Relaxed structures from a DFT study of interstitial Zn at the P core of the 30° Shockley partial in GaP (F-43m)

They can include metastable forms and reference structures, such as a clean host or a free molecule. Learned potentials proposed many of the starting structures, and made any amorphous part.

The defect in the dipole's cell (Ga288P288Zn), relaxed in r2SCAN:
577
Lattice="20.6184 -18.908 0.9328 19.5518 18.908 -0.8187 0 0 15.4207" pbc="T T T"
P 12.016 9.046 -0.344
Ga 27.624 9.845 -0.275
P 16.535 5.897 -0.175
Ga 25.443 6.678 -0.196
P 18.743 9.037 -0.156
P 25.414 9.038 -0.2
Ga 14.262 9.825 -0.223
P 14.286 12.19 -0.197
P 21.073 2.745 -0.067
Ga 16.598 3.539 -0.109
Ga 23.29 3.533 -0.092
P 23.226 5.892 -0.145
Ga 18.768 6.677 -0.143
Ga 20.971 9.82 -0.15
P 20.977 12.182 -0.116
Ga 16.528 12.971 -0.125
Ga 23.201 12.968 -0.143
P 23.238 15.333 -0.071
Ga 21.186 0.387 0.044
P 16.59 15.331 -0.041
Ga 18.83 16.132 -0.015
P 12.345 -0.405 0.13
Ga 14.553 0.397 0.061
Ga 25.829 -2.746 0.229
Ga 12.452 -2.774 0.27
P 28.169 -6.671 0.387
P 30.425 -3.45 0.388
Zn 9.18 -0.59 0.383
Ga 10.287 -5.964 0.451
Ga 30.408 -5.836 0.48
P 10.26 -3.609 0.452
P 8.063 -6.715 0.574
Ga 5.902 -2.777 0.696
Ga 32.692 -2.702 0.827
P 6.038 -0.395 0.836
Ga 3.835 0.411 0.912
P 39.63 -0.408 1.065
Ga 37.429 0.397 1.121
P 32.864 -0.356 1.229
P 4.065 2.769 1.153
Ga 6.324 3.55 1.218
P 6.385 5.911 1.315
Ga 33.163 3.602 1.441
P 33.201 5.951 1.475
Ga 8.641 6.662 1.497
P 10.977 2.708 1.641
P 30.952 2.887 1.608
Ga 28.759 6.734 1.609
P 28.743 9.082 1.63
Ga 10.895 9.861 1.558
Ga 13.217 3.534 1.738
P 13.162 5.894 1.662
P 26.561 5.905 1.722
Ga 15.403 6.679 1.739
P 15.387 9.041 1.717
Ga 24.3 9.812 1.738
P 17.726 2.748 1.839
P 24.408 2.748 1.838
Ga 19.951 3.531 1.849
Ga 26.616 3.542 1.775
P 19.886 5.89 1.792
Ga 22.11 6.672 1.783
P 22.08 9.031 1.774
Ga 17.624 9.823 1.769
P 17.639 12.184 1.804
P 24.292 12.169 1.772
Ga 19.87 12.972 1.821
P 28.886 -0.392 1.881
Ga 24.538 0.389 1.935
P 19.923 15.334 1.902
Ga 22.152 16.136 1.884
P 15.644 -0.398 2.015
P 22.327 -0.403 1.97
Ga 17.858 0.392 1.978
P 18.008 -16.143 2.122
Ga 20.23 -15.343 2.091
P 20.236 -3.543 2.105
Ga 15.769 -2.757 2.125
Ga 22.46 -2.759 2.108
Ga 11.322 0.415 2.123
P 20.295 -12.983 2.165
Ga 15.863 -12.182 2.221
Ga 22.525 -12.194 2.176
P 15.869 -9.825 2.243
P 22.55 -9.833 2.202
Ga 24.785 -9.051 2.245
Ga 18.089 -9.043 2.202
P 18.068 -6.685 2.184
P 24.779 -6.689 2.219
Ga 20.292 -5.902 2.17
P 13.558 -3.551 2.203
P 26.974 -3.537 2.197
Ga 29.205 -2.71 2.238
Ga 30.937 0.629 2.24
Ga 13.608 -5.912 2.254
Ga 27.015 -5.897 2.288
P 29.28 -9.865 2.39
Ga 11.414 -9.059 2.356
P 11.395 -6.702 2.377
P 31.533 -6.667 2.443
Ga 6.953 -5.963 2.527
Ga 9.178 -2.913 2.47
P 6.958 -3.613 2.597
P 9.223 -0.566 2.602
Ga 33.785 -5.911 2.652
P 33.837 -3.549 2.736
Ga 36.101 -2.778 2.827
P 2.755 -0.401 2.844
Ga 7.119 0.436 2.826
Ga 0.546 0.403 2.904
P 36.331 -0.419 3.029
Ga 34.14 0.36 3.126
P 7.463 2.756 3.162
P 34.247 2.751 3.325
Ga 32.096 6.725 3.418
Ga 9.76 3.454 3.49
Ga 29.886 3.698 3.546
P 9.768 5.842 3.463
P 29.858 6.022 3.537
P 12.014 9.044 3.513
Ga 12.01 6.665 3.564
Ga 14.258 9.828 3.633
Ga 27.632 9.829 3.581
P 14.363 2.738 3.705
P 27.728 2.758 3.695
Ga 16.596 3.534 3.749
P 16.532 5.892 3.682
P 23.23 5.891 3.708
Ga 18.765 6.674 3.713
Ga 25.448 6.68 3.656
P 18.741 9.034 3.699
P 25.416 9.038 3.655
Ga 20.969 9.818 3.706
P 14.278 12.196 3.66
P 20.975 12.18 3.74
Ga 16.521 12.972 3.733
Ga 23.198 12.967 3.716
Ga 27.803 0.374 3.824
P 21.078 2.745 3.784
Ga 23.292 3.531 3.76
P 16.575 15.333 3.822
P 23.237 15.331 3.791
Ga 18.814 16.133 3.842
P 19.004 -0.4 3.901
P 25.608 -0.405 3.901
Ga 21.212 0.388 3.886
P 21.332 -16.138 4.01
Ga 23.569 -15.34 4.022
P 16.901 -3.547 4.047
Ga 19.115 -2.757 4.02
Ga 14.554 0.389 3.957
Ga 16.9 -15.349 4.065
P 16.961 -12.985 4.131
P 23.64 -12.979 4.104
Ga 19.182 -12.195 4.099
P 19.2 -9.833 4.125
Ga 21.427 -9.048 4.126
P 21.413 -6.688 4.106
Ga 16.953 -5.905 4.111
Ga 23.644 -5.907 4.131
P 23.59 -3.549 4.057
Ga 12.463 -2.785 4.147
Ga 25.819 -2.755 4.091
P 12.35 -0.422 4.082
Ga 25.882 -12.197 4.169
P 25.915 -9.831 4.187
Ga 14.758 -9.049 4.179
P 14.737 -6.694 4.165
P 28.171 -6.667 4.241
P 30.439 -3.446 4.238
P 12.543 -9.838 4.255
Ga 28.159 -9.046 4.291
Ga 10.289 -5.963 4.344
Ga 30.412 -5.833 4.332
P 8.068 -6.728 4.434
P 10.276 -3.607 4.394
Ga 5.906 -2.788 4.564
Ga 32.727 -2.734 4.668
P 6.058 -0.416 4.734
Ga 31.004 0.625 4.72
Ga 3.858 0.41 4.795
P 39.584 -0.405 4.924
Ga 37.379 0.398 4.997
P 4.067 2.771 5.014
P 33.052 -0.413 5.072
Ga 6.323 3.556 5.085
P 6.384 5.916 5.175
Ga 33.183 3.606 5.272
P 33.208 5.953 5.325
P 30.986 2.87 5.424
Ga 8.638 6.668 5.352
Ga 10.893 9.863 5.413
P 10.941 2.666 5.5
P 13.15 5.872 5.517
Ga 28.755 6.733 5.491
P 28.744 9.075 5.497
Ga 13.195 3.501 5.594
Ga 26.608 3.542 5.612
P 19.89 5.891 5.646
P 26.556 5.903 5.578
Ga 15.393 6.667 5.593
Ga 22.113 6.671 5.636
P 15.381 9.032 5.57
P 22.079 9.029 5.629
Ga 17.619 9.815 5.623
Ga 24.3 9.807 5.594
P 24.29 12.163 5.629
P 29.063 -0.341 5.727
P 17.739 2.749 5.691
P 24.401 2.747 5.694
Ga 19.96 3.533 5.702
P 17.635 12.176 5.656
Ga 19.864 12.967 5.675
Ga 22.134 16.134 5.734
P 22.308 -0.406 5.837
Ga 17.912 0.394 5.821
Ga 24.508 0.387 5.814
P 19.911 15.329 5.752
Ga 20.219 -15.341 5.948
P 15.722 -0.41 5.85
P 17.994 -16.141 5.98
P 20.29 -12.98 6.02
Ga 22.521 -12.189 6.031
P 18.069 -6.686 6.041
Ga 20.291 -5.903 6.026
P 13.6 -3.579 6.048
P 20.235 -3.545 5.961
P 26.995 -3.518 6.05
Ga 15.8 -2.769 5.976
Ga 22.457 -2.761 5.965
Ga 11.184 0.355 6.03
Ga 15.868 -12.181 6.072
P 15.871 -9.826 6.098
P 22.549 -9.828 6.057
Ga 18.09 -9.044 6.057
Ga 24.786 -9.045 6.103
P 24.785 -6.681 6.075
Ga 13.63 -5.937 6.105
Ga 27.024 -5.884 6.142
Ga 29.233 -2.677 6.086
P 29.279 -9.861 6.246
Ga 11.43 -9.108 6.202
P 11.432 -6.77 6.211
P 31.529 -6.665 6.299
Ga 6.953 -5.974 6.383
Ga 9.164 -2.903 6.383
Ga 33.779 -5.908 6.516
P 6.95 -3.626 6.465
P 33.822 -3.545 6.613
Ga 36.082 -2.765 6.691
P 2.712 -0.401 6.681
Ga 0.522 0.408 6.74
Ga 7.068 0.409 6.719
P 36.258 -0.401 6.917
Ga 34.05 0.422 7.044
P 7.455 2.739 7.02
P 9.153 -0.604 7.06
P 34.231 2.787 7.192
Ga 9.755 3.462 7.344
P 9.764 5.846 7.315
Ga 32.096 6.704 7.277
Ga 29.892 3.588 7.382
P 29.874 5.945 7.385
Ga 12.009 6.666 7.415
P 12.013 9.044 7.366
Ga 27.624 9.827 7.436
P 27.708 2.771 7.542
P 16.536 5.896 7.535
Ga 25.443 6.672 7.514
P 25.413 9.029 7.51
Ga 14.258 9.823 7.487
P 14.281 12.188 7.512
Ga 27.878 0.419 7.619
P 14.379 2.74 7.551
P 21.079 2.744 7.642
Ga 16.605 3.54 7.597
Ga 23.293 3.532 7.618
P 23.226 5.89 7.565
Ga 18.768 6.675 7.566
P 18.74 9.034 7.554
Ga 20.968 9.815 7.56
P 20.967 12.176 7.595
Ga 16.522 12.968 7.585
Ga 23.188 12.96 7.568
P 23.208 15.32 7.642
P 25.665 -0.393 7.73
P 16.579 15.329 7.668
Ga 18.814 16.132 7.694
P 12.483 -0.45 7.832
P 19.001 -0.401 7.773
Ga 14.639 0.396 7.757
Ga 21.205 0.387 7.755
P 21.326 -16.135 7.864
Ga 16.897 -15.343 7.927
Ga 23.563 -15.334 7.876
P 16.907 -3.552 7.911
P 23.597 -3.542 7.912
Ga 19.119 -2.759 7.881
Ga 25.828 -2.746 7.939
P 16.958 -12.979 7.99
P 23.636 -12.975 7.958
Ga 19.18 -12.192 7.957
Ga 25.88 -12.199 8.029
P 19.2 -9.83 7.983
P 25.913 -9.832 8.045
Ga 14.756 -9.06 8.038
Ga 21.427 -9.045 7.982
P 14.741 -6.704 8.029
P 21.415 -6.684 7.962
Ga 16.956 -5.91 7.971
Ga 23.647 -5.902 7.986
Ga 12.502 -2.817 7.981
P 12.542 -9.856 8.121
Ga 28.157 -9.045 8.147
P 28.167 -6.668 8.098
P 30.425 -3.448 8.098
Ga 10.322 -6.074 8.159
Ga 30.407 -5.834 8.19
P 10.355 -3.758 8.166
P 8.072 -6.739 8.285
Ga 5.862 -2.791 8.408
Ga 32.692 -2.701 8.537
P 5.892 -0.414 8.559
Ga 3.742 0.428 8.647
P 39.597 -0.407 8.771
Ga 37.407 0.399 8.828
P 32.867 -0.355 8.939
P 4.051 2.776 8.871
Ga 6.325 3.54 8.94
P 6.382 5.904 9.034
Ga 33.163 3.6 9.156
P 33.201 5.949 9.194
Ga 8.637 6.665 9.207
P 9.216 -0.611 9.338
P 10.991 2.696 9.327
P 30.951 2.886 9.32
Ga 28.759 6.724 9.32
P 28.746 9.069 9.341
Ga 10.893 9.861 9.267
Ga 13.221 3.53 9.439
P 13.164 5.892 9.366
P 26.56 5.9 9.434
Ga 15.404 6.679 9.447
P 15.385 9.04 9.427
Ga 24.303 9.812 9.446
P 17.735 2.749 9.547
Ga 26.616 3.538 9.487
P 19.889 5.891 9.501
Ga 22.113 6.673 9.493
P 22.081 9.031 9.483
Ga 17.622 9.82 9.479
P 17.632 12.181 9.514
P 24.297 12.17 9.477
Ga 19.862 12.968 9.531
P 28.887 -0.391 9.593
P 24.408 2.747 9.55
Ga 19.957 3.534 9.557
P 19.903 15.328 9.611
Ga 22.124 16.13 9.59
P 15.697 -0.405 9.716
P 22.329 -0.403 9.69
Ga 11.317 0.371 9.677
Ga 17.894 0.395 9.689
Ga 24.539 0.388 9.65
P 17.998 -16.14 9.833
Ga 20.219 -15.338 9.802
P 20.239 -3.543 9.822
Ga 15.798 -2.764 9.833
Ga 22.462 -2.759 9.822
P 20.289 -12.978 9.876
Ga 15.863 -12.183 9.934
Ga 22.518 -12.189 9.888
P 22.546 -9.829 9.914
Ga 18.089 -9.044 9.916
P 18.071 -6.686 9.901
P 24.777 -6.686 9.931
Ga 20.293 -5.902 9.884
P 13.599 -3.577 9.912
P 26.973 -3.535 9.909
Ga 29.205 -2.709 9.949
P 15.869 -9.827 9.96
Ga 24.782 -9.047 9.959
Ga 13.628 -5.936 9.963
Ga 27.014 -5.896 10
Ga 9.199 -2.906 10.011
Ga 30.939 0.628 9.953
P 29.278 -9.863 10.1
Ga 11.431 -9.108 10.07
P 11.43 -6.769 10.082
P 31.531 -6.667 10.152
Ga 6.96 -5.959 10.226
P 6.975 -3.605 10.282
Ga 33.783 -5.911 10.363
P 33.834 -3.549 10.447
Ga 7.197 0.381 10.368
Ga 36.098 -2.778 10.54
P 2.668 -0.406 10.55
Ga 0.487 0.409 10.617
P 36.329 -0.419 10.746
Ga 34.138 0.36 10.842
P 7.505 2.704 10.853
P 34.245 2.75 11.04
Ga 32.096 6.725 11.142
Ga 9.788 3.454 11.178
P 9.775 5.841 11.163
P 12.016 9.047 11.221
Ga 29.886 3.697 11.259
P 29.858 6.021 11.251
Ga 12.016 6.669 11.267
Ga 14.259 9.83 11.343
Ga 27.632 9.83 11.286
P 14.37 2.747 11.405
P 27.728 2.758 11.408
P 16.535 5.895 11.39
P 23.23 5.891 11.419
Ga 18.767 6.675 11.422
Ga 25.447 6.681 11.366
P 18.742 9.035 11.409
P 25.417 9.038 11.364
Ga 20.97 9.818 11.415
P 14.278 12.197 11.37
P 20.975 12.18 11.447
Ga 16.52 12.972 11.445
Ga 23.198 12.966 11.417
Ga 27.804 0.375 11.537
P 21.076 2.745 11.497
Ga 16.601 3.537 11.454
Ga 23.291 3.531 11.472
P 16.573 15.333 11.535
P 23.234 15.329 11.485
P 19 -0.399 11.629
P 25.609 -0.404 11.615
Ga 14.55 0.395 11.604
Ga 21.209 0.388 11.606
Ga 18.811 16.132 11.557
P 21.318 -16.134 11.721
Ga 23.557 -15.333 11.732
Ga 19.115 -2.756 11.738
P 12.351 -0.428 11.654
Ga 16.897 -15.348 11.779
P 16.96 -12.984 11.846
P 23.634 -12.974 11.815
Ga 19.18 -12.194 11.814
P 19.199 -9.832 11.84
Ga 21.426 -9.047 11.839
P 21.412 -6.687 11.82
Ga 16.954 -5.904 11.829
Ga 23.643 -5.905 11.844
P 16.901 -3.545 11.771
P 23.59 -3.548 11.772
Ga 12.472 -2.788 11.821
Ga 25.819 -2.755 11.804
Ga 25.879 -12.198 11.881
P 25.914 -9.831 11.898
Ga 14.758 -9.049 11.898
P 14.738 -6.693 11.89
P 30.439 -3.446 11.949
P 12.544 -9.838 11.988
Ga 28.159 -9.046 12.003
P 28.171 -6.668 11.953
Ga 10.294 -5.974 11.99
Ga 30.412 -5.834 12.043
P 10.285 -3.619 11.958
P 8.07 -6.726 12.133
Ga 5.9 -2.785 12.243
P 6.025 -0.407 12.309
Ga 32.727 -2.734 12.381
Ga 3.831 0.411 12.437
Ga 31.006 0.625 12.434
P 39.574 -0.406 12.652
Ga 37.373 0.397 12.719
P 4.07 2.765 12.71
P 33.053 -0.414 12.787
Ga 6.338 3.531 12.764
P 6.39 5.898 12.873
Ga 33.183 3.608 12.989
P 33.208 5.955 13.046
P 30.987 2.871 13.137
Ga 8.644 6.658 13.056
Ga 10.894 9.861 13.123
P 10.984 2.714 13.188
P 13.164 5.896 13.223
Ga 28.755 6.742 13.202
P 28.742 9.087 13.208
Ga 13.221 3.535 13.298
Ga 26.608 3.546 13.323
P 26.557 5.908 13.289
Ga 15.405 6.681 13.302
Ga 22.112 6.671 13.347
P 15.388 9.042 13.28
P 22.08 9.03 13.338
Ga 17.625 9.821 13.334
Ga 24.301 9.81 13.302
P 24.291 12.168 13.332
P 29.064 -0.341 13.439
P 17.73 2.75 13.403
P 24.401 2.749 13.406
Ga 19.954 3.531 13.414
P 19.888 5.89 13.357
P 17.641 12.182 13.366
Ga 19.872 12.971 13.384
Ga 22.153 16.136 13.438
Ga 17.866 0.394 13.534
Ga 24.507 0.389 13.527
P 19.926 15.332 13.461
P 9.12 -0.565 13.574
P 15.653 -0.398 13.558
P 22.305 -0.405 13.554
Ga 11.261 0.397 13.558
P 17.992 -16.142 13.693
Ga 20.217 -15.341 13.661
P 20.289 -12.98 13.733
Ga 22.519 -12.189 13.745
Ga 20.29 -5.902 13.741
P 20.232 -3.544 13.679
Ga 15.775 -2.756 13.686
Ga 22.455 -2.76 13.679
Ga 15.867 -12.178 13.788
P 15.87 -9.823 13.816
P 22.55 -9.828 13.769
Ga 18.089 -9.042 13.772
Ga 24.786 -9.044 13.813
P 18.067 -6.684 13.758
P 24.786 -6.68 13.785
Ga 13.612 -5.913 13.816
P 13.565 -3.552 13.762
P 26.996 -3.519 13.761
Ga 29.234 -2.678 13.798
Ga 11.416 -9.063 13.92
P 11.4 -6.709 13.922
Ga 27.025 -5.885 13.853
Ga 9.162 -2.908 13.9
P 29.281 -9.868 13.954
P 31.53 -6.667 14.01
Ga 6.951 -5.964 14.081
P 6.951 -3.614 14.145
Ga 33.78 -5.909 14.228
P 33.824 -3.546 14.325
Ga 7.057 0.445 14.266
Ga 36.084 -2.767 14.406
P 2.757 -0.401 14.378
Ga 0.554 0.403 14.452
P 36.262 -0.403 14.639
P 7.473 2.743 14.717
Ga 34.053 0.42 14.76
P 34.234 2.784 14.904
Ga 9.776 3.456 15.041
P 9.771 5.842 15.025
Ga 32.089 6.726 14.989
Ga 29.892 3.594 15.093
P 29.873 5.953 15.096
Ga 12.015 6.668 15.126
Ga 27.879 0.421 15.329
P 14.367 2.748 15.265
P 27.709 2.774 15.252
P 25.667 -0.393 15.44
P 18.973 -0.399 15.481
P 21.336 -16.138 15.57
Ga 16.899 -15.344 15.64
Ga 23.573 -15.341 15.579
P 16.885 -3.541 15.622
P 23.598 -3.542 15.622
Ga 19.103 -2.756 15.592
P 16.961 -12.981 15.702
P 23.642 -12.98 15.666
Ga 19.182 -12.193 15.669
Ga 25.885 -12.205 15.728
P 19.202 -9.831 15.694
P 25.916 -9.837 15.75
Ga 14.749 -9.045 15.75
Ga 21.429 -9.046 15.693
P 14.724 -6.686 15.74
P 21.417 -6.685 15.673
Ga 16.943 -5.901 15.682
Ga 23.648 -5.902 15.697
P 12.53 -9.826 15.834
Ga 28.159 -9.05 15.856
